{"compound": "NdPd₂Si₂", "space_group": "I4/mmm", "system": "under biaxial strain of +2.4% in the (001) plane, other dimensions fixed", "method": "PBEsol", "remark": "doubtful: the run may have ended in a false, metastable or unconverged electronic or spin state", "density of electronic states g(E) within roughly 0.2 eV on either side of the Fermi level [states/eV per atom]": 3.459, "spin polarization near EF [%]": 81.80, "maximum site-projected spin moment [μ_B]": 3.040, "strain-induced change in total energy [meV per atom]": 62.02}